Compound, Space group, Case, Theory, Remark, Result
trigonal Cd4Bi, "P-3m1, No. 164", -, PBEsol, -, density of states within about 0.2 eV of the Fermi energy 0.387 states/eV per atom
tetragonal ZrPtCu2, "P4/mmm, No. 123", -, OFR2, -, density of states within about 0.2 eV of the Fermi energy 1.085 states/eV per atom
monoclinic Ca3CoC4, "C2/m, No. 12", biaxially strained by +1% in the (100) plane, r2SCAN, -, density of states within about 0.2 eV of the Fermi energy 0.299 states/eV per atom; E_strain 0.819 meV per atom; half-trace of the in-plane stress tensor (compression negative) 0.817 GPa
Pd3Ag, Cmmm, -, rev-vdW-DF2, -, density of states within about 0.2 eV of the Fermi energy 1.125 states/eV per atom; mean Fermi velocity ⟨v_F⟩ 3.358 10⁵ m/s
orthorhombic Y2Au2Sn, "Immm, No. 71", -, r²SCAN+rVV10, -, density of states within about 0.2 eV of the Fermi energy 0.652 states/eV per atom
Ni5Au, P4/mmm, -, r²SCAN+rVV10, -, density of states within about 0.2 eV of the Fermi energy 1.206 states/eV per atom; spin polarisation in the vicinity of the Fermi level -73.70 %; maximum site-projected spin moment 0.801 Bohr magnetons
rhombohedral Sc2GeS, "R-3m, No. 166", -, rev-vdW-DF2, -, density of states within about 0.2 eV of the Fermi energy 0.326 states/eV per atom; mean Fermi velocity ⟨v_F⟩ 4.314 10⁵ m/s
TaNb5Co2, I4/mmm, -, HSE06, -, density of states within about 0.2 eV of the Fermi energy 0.771 states/eV per atom
alpha-Sr2VO4, I4/mmm, +1.6% biaxial strain in the (100) plane, PBEsol, -, density of states within about 0.2 eV of the Fermi energy 0.324 states/eV per atom; spin polarisation in the vicinity of the Fermi level 82.83 %; maximum site-projected spin moment 0.633 Bohr magnetons; E_strain 5.760 meV per atom; half-trace of the in-plane stress tensor (compression negative) 4.371 GPa
rhombohedral Ni5Pb, "R32, No. 155", -, LDA (VWN), -, density of states within about 0.2 eV of the Fermi energy 1.454 states/eV per atom; maximum site-projected spin moment 0.000 Bohr magnetons
tetragonal Au2Bi2O2SSe, "P4mm, No. 99", with the lattice vectors of Ag2Bi2O2SSe, PBEsol, -, density of states within about 0.2 eV of the Fermi energy 0.080 states/eV per atom
tetragonal ZnFe7N2, "I4/mmm, No. 139", -, PBEsol, -, density of states within about 0.2 eV of the Fermi energy 0.920 states/eV per atom; spin polarisation in the vicinity of the Fermi level -40.97 %; shear modulus (VRH average) 68.85 GPa; VRH Young's modulus 184.3 GPa; stiffness matrix element C11 291.1 GPa; stiffness matrix element C12 156.5 GPa
SrNiZn2, R3m, on the lattice of SrNiCu2, r2SCAN, -, density of states within about 0.2 eV of the Fermi energy 0.501 states/eV per atom; mean Fermi velocity ⟨v_F⟩ 5.769 10⁵ m/s
trigonal TiReS3Se, "P3m1, No. 156", -, r²SCAN+D3(BJ), -, density of states within about 0.2 eV of the Fermi energy 0.517 states/eV per atom; spin polarisation in the vicinity of the Fermi level 63.20 %; maximum site-projected spin moment 0.455 Bohr magnetons
orthorhombic Fe2InB2, "Cmmm, No. 65", with the lattice vectors of Fe2AlB2, HSE06, -, density of states within about 0.2 eV of the Fermi energy 0.150 states/eV per atom; spin polarisation in the vicinity of the Fermi level -21.24 %; maximum site-projected spin moment 1.777 Bohr magnetons
hexagonal Nb3N, "P-6m2, No. 187", with the lattice vectors of Re3N, HISS, -, density of states within about 0.2 eV of the Fermi energy 0.575 states/eV per atom; mean Fermi velocity ⟨v_F⟩ 4.629 10⁵ m/s
FePdCu2, P4mm, -2% uniaxial strain along [100], LDA, -, density of states within about 0.2 eV of the Fermi energy 0.642 states/eV per atom; mean Fermi velocity ⟨v_F⟩ 4.095 10⁵ m/s; spin polarisation in the vicinity of the Fermi level -44.79 %; maximum site-projected spin moment 2.637 Bohr magnetons
cubic Ca3AlO, "Pm-3m, No. 221", -0.5% uniaxial strain parallel to [110], AM05, -, density of states within about 0.2 eV of the Fermi energy 0.703 states/eV per atom
orthorhombic Ti5Ru, "Cmmm, No. 65", -, HISS, -, density of states within about 0.2 eV of the Fermi energy 0.664 states/eV per atom
rhombohedral tantalum disulfide, "R-3m, No. 166", -2.4% uniaxial strain parallel to [1-100], r²SCAN+D3(BJ), -, "density of states within about 0.2 eV of the Fermi energy 0.476 states/eV per atom; mean Fermi velocity ⟨v_F⟩ 5.556 10⁵ m/s; E_strain 5.946 meV per atom; uniaxial stress (+ tensile, − compressive) -4.148 GPa"
cubic Ta2MoIr, "Fm-3m, No. 225", with the lattice vectors of Ta2NbIr, r²SCAN+SOC, -, density of states within about 0.2 eV of the Fermi energy 0.670 states/eV per atom; mean Fermi velocity ⟨v_F⟩ 3.906 10⁵ m/s
rhombohedral CaCuAl4Ge2, "R-3m, No. 166", with the lattice vectors of CaAuAl4Ge2, PBEsol, -, density of states within about 0.2 eV of the Fermi energy 0.218 states/eV per atom
hexagonal Sr2PdCuAs2, "P-6m2, No. 187", -, PBEsol, -, density of states within about 0.2 eV of the Fermi energy 0.279 states/eV per atom; shear modulus (VRH average) 36.29 GPa; VRH Young's modulus 92.59 GPa; stiffness matrix element C11 145.5 GPa; stiffness matrix element C12 73.28 GPa; stiffness matrix element C13 31.19 GPa
tetragonal ordered Rb0.5Na0.5GaSi, "P4mm, No. 99", -, PBEsol, doubtful, density of states within about 0.2 eV of the Fermi energy 0.140 states/eV per atom
TiZrSSe3, P3m1, -, BEEF-vdW, -, density of states within about 0.2 eV of the Fermi energy 0.159 states/eV per atom
monoclinic Cu3In2, "C2/m, No. 12", -, WC, -, density of states within about 0.2 eV of the Fermi energy 0.297 states/eV per atom
tetragonal Zr4CdGa, "I422, No. 97", -2% uniaxial strain parallel to [110], LDA, -, density of states within about 0.2 eV of the Fermi energy 1.250 states/eV per atom
orthorhombic CoPtGeSi, "Pmc21, No. 26", -, r2SCAN, -, density of states within about 0.2 eV of the Fermi energy 0.194 states/eV per atom
tetragonal Au5Al, "P4/mmm, No. 123", -, LAK, -, density of states within about 0.2 eV of the Fermi energy 0.280 states/eV per atom
Pd2Al, C2/m, -, r²SCAN+SOC, -, density of states within about 0.2 eV of the Fermi energy 0.339 states/eV per atom
tetragonal WPt2Al, "P4/mmm, No. 123", -, PBEsol+SOC, -, density of states within about 0.2 eV of the Fermi energy 0.671 states/eV per atom; mean Fermi velocity ⟨v_F⟩ 4.047 10⁵ m/s
monoclinic Pt3TeS2Se3, "Cm, No. 8", -3% uniaxial strain parallel to [010], vdW-DF3-opt1, -, density of states within about 0.2 eV of the Fermi energy 0.114 states/eV per atom